DFT results

compound & symmetry & case & method & remark & result \\
\hline
La2GaCu3O6 & C2/m & - & HSE06 & - & volume 15.5 A^3/atom \\
Pb$_{2}$Tl$_{2}$S$_{3}$ & No. 12 & - & LDA (VWN) & - & calculated lowest direct bandgap 0.737 eV \\
AgAuMg$_{2}$ & No. 123 & - & PET-OMAD-S (machine-learned potential) & - & volume 17.4 A^3/atom \\
Al$_{2}$CS & No. 115 & - & r²SCAN & without LO-TO splitting & highest-frequency Γ mode without LO–TO splitting 720 cm-1 \\
ordered Sn$_{0.625}$Si$_{0.375}$ & No. 8 & - & revPBE0 & - & volume 29.2 A^3/atom \\
LaYTl2Te4 & P2/m & - & r²SCAN & - & formation enthalpy -1.31 eV atom⁻¹ \\
SnHf$_{2}$S$_{4}$Se$_{2}$ & No. 164 & - & MACE-MPA-0+D3(BJ) (machine-learned potential) & - & incompressibility 35 GPa \\
BZO & No. 140 & +1.5% shear strain between [110] and [001] & HSE06+BSE & - & RI at 589 nm (incl. excitons) 2.238 \\